Simulation summary

crystal; space group; system; theory; remark; result
α-WCl6; -; applied [1-100]–[11-20] shear of +4.5%; N12-SX; -; computed VBM–CBM gap 2.85 eV
BaHfAsPO8; Cm; +1.6% (100) biaxial strain; DFT-HSE06; -; "computed direct gap Eg,dir 6.440 eV; elastic strain energy 3.223 meV/atom; mean in-plane stress (negative in compression) 2.284 GPa"
CSe2; Cmce; -; rVV10; -; hole eff. mass (directional harmonic avg.) 0.631 m_0
Co7SnAl4; P-3m1; -; DFT-r2SCAN; doubtful; volume per atom 12.4 Å3/atom
HfW2CrN2; P4mm; -; MACE-MPA-0 (machine-learned potential); -; "C44 93.01 GPa; Voigt-Reuss-Hill Poisson ratio ν_VRH 0.338; polycrystalline P-wave velocity 5.398 km s⁻¹; polycrystalline shear wave velocity 2.671 km s⁻¹; θD^el 391.0 K"
RuAsSe; P2_1/c; -; DFT-r2SCAN; -; volume per atom 17.7 Å3/atom
SrCaS2O8; R-3; +0.8% uniaxial strain along [0001]; DFT-r2SCAN; -; volume per atom 12.9 Å3/atom
Ag6Pd2Sn3Sb; Pmm2; -; DFT-HSE06; -; volume per atom 22.1 Å3/atom
Cd3Zn2Se2Te3; R3m; applied [1-100]–[0001] shear of +6.75%; DFT-r2SCAN; -; computed VBM–CBM gap 0.77 eV
Au2Ag2Ga; P4/mbm; uniaxial [110] strain of -1%; MACE-MPA-0 (machine-learned potential); -; volume per atom 19.2 Å3/atom
C4Br2F6Te; C2/c; 3 GPa; r2SCAN+rVV10; -; effective mass of electrons 2.68 m_0
U2TlSe6; Immm; +2.4% biaxial strain in the (001) plane; DFT-r2SCAN; -; "density of electronic states g(E) within roughly 0.2 eV on either side of the Fermi level 0.229 states/eV per atom; spin polarization around the Fermi energy 47.79 %; largest on-site spin moment 2.039 Bohr magnetons"